DFT results

r²SCAN molecular dynamics run on GaSb (gallium antimonide) in F-43m, no. 216, recoiling Sb atom, T = 0 K, 144 atoms, CN = 4 (Ga), initial velocity along [0.17 -1 0.01], 48° off the PKA→bonded neighbor vector, impact parameter b = 1.8 Å to Ga 4.8 Å ahead (remark: not checked against measurements; may depend on what counts as a vacant site) finished: E_d (Frenkel defect, not necessarily of the primary knock-on atom) = 18.0 eV